DFT results

Q: What does r2SCAN give for an O atom (bonded to 1 In, 1 Ga and 2 Zn; to 1 In, 1 Ga and 1 Zn without the defect; 3.53 Å from the defect) at interstitial H (charge -1; as a hydroxyl; nearest metals Zn at 2.5 Å, Ga at 2.8 Å, In at 2.9 Å, Zn at 3.0 Å and Ga at 3.1 Å) in amorphous phase of InGaZnO4 (270 K/ps quench) (remark: not checked against measurements; a learned potential made the glass; metals trap two of the electrons, and in HSE06 such forms are almost never as stable as charge +1; includes a lasting rearrangement of the glass; without the cell's charged background, about 0.2 eV higher per unit of positive charge; with the core hole its sign may differ)?
A: The initial-state O 1s binding-energy shift (relative to its element's mean in the defect-free film) is -0.07 eV and the initial-state O 1s binding-energy shift (relative to the same atom without the defect) is 0.01 eV.